DFT results

sodium indium hafnium fluoride NaInHfF₆ [P312], +1% biaxial strain in the (10-10) plane by HSE06+BSE → binding energy E_bind of the lowest momentum-direct exciton 1.216 eV, photon energy of the first optically allowed exciton resonance 4.407 eV, index of refraction n at a wavelength of 589 nm accounting for electron-hole attraction 1.746
TiPt₂Se₅Te [Cm], on the lattice of ZrPt2Se5Te by r2SCAN+rVV10 → calculated minimum direct band gap 0.398 eV
awaruite (Ni₃Fe) by PBEsol+SOC → D(E) averaged from about 0.2 eV below to about 0.2 eV above EF 0.791 states/eV per atom, maximum local spin moment 2.855 Bohr magnetons, magnitude of the largest atomic orbital magnetic moment 0.056 Bohr magnetons [measured: ordered moment = 2.97 μB (Cu3Au type, for Fe, ordered, neutron diffraction)]
Zr4CuNi [I422] by r2SCAN → C33 138.5 GPa, C44 21.83 GPa, Poisson's ratio (Voigt–Reuss–Hill average) 0.435, longitudinal sound velocity vl (polycrystalline) 4.386 km s⁻¹, transverse elastic wave velocity in the polycrystal 1.486 km s⁻¹, Debye temperature from elastic constants 189.8 K
molybdenum tetraboride (MoB₄) [Immm] by PBEsol → bulk modulus B 292 GPa
BaSrCaRuO6 [F-43m] by HSE06 (remark: not the ground state) → mean atomic volume 14.1 Å3/atom
Nb2Co2GaP [I-42d] by HSE06 → formation energy from the elements -0.50 eV per atom
high-temperature hexagonal barium aluminate, +1.2% biaxial strain in the (0001) plane by r2SCAN → electron effective mass m* 0.46 m_e